Q: What does DFT-r2SCAN give for TaV2Ni6Zn3 (Cmmm)?
A: The formation energy from the elements is -0.23 eV per atom.

Q: What does DFT (LDA) give for MnCr6Al6 (Immm) (on the lattice of MnCr6Ga6)?
A: The near-Fermi-level density of states (DOS, window half-width ≈ 0.4 eV) is 0.878 states/eV per atom and the maximum local spin moment is 3.059 μ_B.

Q: What does SevenNet-0 (machine-learned potential) give for Ti2RuNiBi2 (I-42d)?
A: The formation energy from the elements is -0.29 eV per atom.

Q: What does DFT (LDA) give for Hf2ZrGeS8 (Cmmm) (remark: doubtful: it includes the strain energy of another functional's geometry)?
A: The formation energy from the elements is -1.25 eV per atom.

Task: estimate the DFT-r2SCAN result for Pb3SeSI2 (Cm).
Answer: formation energy from the elements -0.77 eV per atom

Q: What does DFT-PBEsol give for GaAlAs2 (P-4m2) (+5.4% [100]/[001] shear strain)?
A: The average distance from each atom to its closest neighbor is 2.430 angstrom, the minimum first-shell coordination distance d_min of As is 2.426 angstrom and the longest center-to-vertex distance in the As coordination polyhedron is 2.483 angstrom.

Task: estimate the MS-B86bl result for Ti2MnIn (P4/mmm).
Answer: theoretical band gap 0.00 eV

Q: What does DFT-HSE06 give for Cs3Tl2GaO6 (C2/m) (-0.75% isotropic strain within the (010) plane)?
A: The electron effective mass m* is 0.30 m0.